Computed values

At the r2SCAN+rVV10 level, an unsupported (101) nanosheet comprising 6 cationic layers of t-Hf$_{0.5}$Zr$_{0.5}$O$_2$ (P42/nmc) (indices on the 3.6×3.6×5.2 Å cell, Hf/Zr in alternate planes, no passivation, 2 In_Hf and 1 V_O per 45 Å² supercell, dopants in the top cation layer) (remark: this method missed its lab check; includes the doped film's leaving its phase; the doped film is only metastable with the dopants in the middle; includes a rearrangement of a face with the dopants in the middle) shows an In dopant segregation energy referenced to the mid-film position, negative for favorable segregation of -0.852 eV per In.
According to PBEsol on r2SCAN+rVV10 geometries, a free-standing (-111) film of 6 cation layers cut from monoclinic (P21/c) ZrO2 (bare, doped with 2 In for Zr and 1 O vacancy per 44 Å² cell, dopants in the outermost cation layer) (remark: the same calculation in r2SCAN+rVV10 missed its lab check) has an In dopant segregation energy referenced to the mid-film position, negative for favorable segregation of -0.830 eV per In.
At the LDA on r2SCAN+rVV10 geometries level, a free-standing (100) film of 6 cation layers cut from β (C2/m) Ga2O3 (indexed on a 12.2 × 3.0 × 5.8 Å cell, 2×1 cell, bare, doped with 1 In for Ga per 35 Å² cell, dopants in the second cation layer) (remark: the same calculation in r2SCAN+rVV10 missed its lab check) shows an In dopant segregation energy referenced to the mid-film position, negative for favorable segregation of -0.063 eV per In.
According to r2SCAN on r2SCAN+rVV10 geometries, a free-standing (0001) film of 7 cation layers cut from α (corundum, R-3c) Al2O3 (indexed on a 4.8 × 4.8 × 13.0 Å cell, 2×2 cell, bare, doped with 1 In for Al per 78 Å² cell, dopants in the outermost cation layer) (remark: the same calculation in r2SCAN+rVV10 missed its lab check) has an In dopant segregation energy referenced to the mid-film position, negative for favorable segregation of -0.703 eV per In.